Simulation summary

Q: What does r2SCAN-D4/SMD//B3LYP-D4 give for the aqueous cleavage of the Ge-Si bond of Ge(SiH3)2(OH)-SiH3 (a cluster model of SiGe) by HF2⁻ with NH4⁺ (3 further explicit waters, etchant at 1 mol/L, its parts already together, an alternative to the lowest path found, direct path with no adduct) (remark: this method missed its lab check; ωB97M-V's barriers for Ge and SiGe are far above those from measured etch rates)?
A: The maximum Gibbs energy rise from the reactants or any minimum to a later transition state at 25 °C is 143.0 kJ/mol.

Task: estimate the HSE06 ΔSCF on r2SCAN geometries result for a complex of a silicon-on-lanthanum substitution and a zirconium-on-lanthanum substitution in hexagonal La$_2$O$_3$ (space group No. 164) (charge +2, atom: O with 1 Si at 1.68 Å, 1 Zr at 2.20 Å and 2 La at 2.54 Å, 1.7 Å from the defect) (remark: such values missed their lab check).
Answer: O 1s BE shift referenced to the same crystallographic site in the pristine host 1.68 eV and O 1s binding energy minus its site-averaged value in the defect-free lattice 1.81 eV

Task: estimate the r2SCAN molecular dynamics result for the Si PKA in SiGe (space group No. 216) (bonded to 4 Ge, 144-atom cell at 0 K, kicked along [-1 0.15 0.55], 46° from pointing at a bonded neighbour, on a line that passes 1.1 Å from the Ge atom 4.5 Å ahead) (remark: not checked against measurements; may depend on the cell's size, as an interstitial ended nearer an image of its vacancy; the damage lies in a narrow window, as a stronger kick left none; from the kinematics of one head-on collision with a free atom).
Answer: minimum hydrogen ion kinetic energy to reach the recoil threshold for any stable defect 212 eV, minimum helium ion kinetic energy to reach the recoil threshold for any stable defect 65.0 eV, minimum boron ion kinetic energy to reach the recoil threshold for any stable defect 35.4 eV, minimum fluorine ion kinetic energy to reach the recoil threshold for any stable defect 29.5 eV, minimum argon ion kinetic energy to reach the recoil threshold for any stable defect 29.3 eV and minimum arsenic ion kinetic energy to reach the recoil threshold for any stable defect 35.8 eV

Q: What does PBEsol on HSE06 geometries give for Mg on Hf's site next to interstitial Cu in monoclinic HfO2 (space group P21/c) (charge +2, spin 1/2, about C1 symmetry, nucleus: Hf with 7 O at 2.06 to 2.18 Å, 2.17 Å from the atom with the most spin)?
A: The spin density integrated over the atom's Voronoi cell is -0.009 electrons.

Q: What does r2SCAN give for F at a vacancy of Ni near Ni on Al's site in Ni$_2$Al$_3$ (space group No. 164) (replacing one 2d Al atom) (remark: another form has nearly the same energy)?
A: The off-site displacement of F relative to the nearest Ni site of the defect-free lattice is 1.08 Å.

Q: What does B3LYP-D4/C-PCM give for the third transition state for Si–N bond cleavage by aqueous HF$_2$⁻ in the silicon nitride cluster model SiF$_3$-NHSiH$_3$ (4 further explicit waters, etchant at 1 mol/L, associative path; at this point: Si-O forms)?
A: The Si(central)–N(leaving) bond length is 1.900 Å, the modulus of the imaginary frequency ω$_i$ is 74 1/cm, the internuclear distance of the nascent Si–O bond is 3.185 Å and the bond angle between the attacking and departing groups is 83 degrees.

Task: estimate the PBEsol on rescaled r2SCAN geometries result for cleavage through a sheet of Bi on Cu sites in the (111) plane of Cu (space group Fm-3m) (9.04 Bi per nm² or 1 per 2 primitive cells of the plane, neutral cell, cut between atomic planes 2.06 Å apart) (remark: not checked against measurements; the guests by themselves already part the crystal).
Answer: change in rigid work of separation per Bi atom relative to the pure crystal -1.49 eV, σ$_{max}$ of the rigid traction–separation curve (estimated at the r²SCAN peak position) 7.62 GPa and estimated change in peak cohesive stress (σ$_{max}$ − σ$_{max}$,pure)/σ$_{max}$,pure at the r2SCAN peak-traction opening -67.7 %

Q: What does r2SCAN+rVV10 give for the etch step *GaCl + *N + HF(g) + H2O(g) → *GaCl-F + *N-H + H2O(g), where F is shared with Ga and Ga (HF splitting its H-F bond over GaCl and N, with H2O as the proton's relay) on GaN(0001) with Cl at three quarters of a monolayer relative to the top Ga layer (at a site where one N atom starts bonded to Ga at 1.93, Ga at 1.94, Ga at 1.95, Ga at 1.98 Å, 1.05 nm² cell) (remark: not checked against measurements; a higher saddle may lie on the way; other bonds change too; the polar slab has an unscreened field; the saddle covers only a later part of the step)?
A: The reaction barrier with respect to the adsorbed reactant is 1.88 eV, the saddle-point energy relative to the separated reactants is 0.45 eV and the E$_a$,overall (largest rise from any state to a later one, incl. desorption) is 1.88 eV.